Simulation summary

Compound & Space group & Functional & Remark & Energy of formation [eV per atom] \\
\hline
trigonal Ag$_2$HfP$_2$ & P-3m1, no. 164 & hybrid DFT (HSE06) & - & -0.46 \\
Ba2CaPb3S6 & C2/m & r²SCAN+rVV10+SOC & - & -1.53 \\
rhombohedral HfLa$_2$O$_6$Sr & R-3, no. 148 & r²SCAN+rVV10 & - & -3.63 \\
monoclinic KO$_3$Ti & C2/m, no. 12 & hybrid DFT (HSE06) & - & -2.35 \\
rhombohedral Ag$_4$As$_2$Sr & R-3m, no. 166 & DFT-PBEsol & - & -0.33 \\
orthorhombic Ag$_2$GeS$_2$Te & Imm2, no. 44 & hybrid DFT (HSE06) & doubtful: it includes the strain energy of another functional's geometry & -0.26 \\
monoclinic InNa$_2$S$_3$ScSe & Pm, no. 6 & AM05 & - & -1.34 \\
tetragonal IrNiSi & P4$_2$/mmc, no. 131 & GAM & - & -0.56 \\
TiSnO4 & I41md & hybrid DFT (HSE06) & - & -2.40 \\
LiSc2In & Cmcm & hybrid DFT (HSE06) & - & -0.30 \\
BaAgAu2Ga & I-4m2 & DFT (LDA) & - & -0.45 \\
Y4Co4Si3Ge & I4mm & DFT (r2SCAN) & - & -0.70 \\